tetragonal Al$_{4}$SnSb$_{2}$Te (space group I-42m) | the study of doping limits (r2SCAN+rVV10, against HSE06's band edges) | n-type doping limit (E$_{CBM}$ − E$_{F}$) 0.773 eV | E$_{pin}$(p-type) − E$_{VBM}$ 0.72 eV
hexagonal indium monotelluride (InTe) (space group P6$_{3}$/mmc) | r²SCAN | E$_{form}$ -0.48 eV per atom [experimental value: InTe (I4/mcm): formation enthalpy = -17.2 kcal/mol (298 K)]